Simulation summary

According to GGA-PBEsol, Cl_C in zinc-blende SiC (q = +2, 1 unpaired spin) (remark: from a small supercell, whose images affect the defect strongly) has an on-site force constant of Cl (in any direction) of 9.5 eV/Å².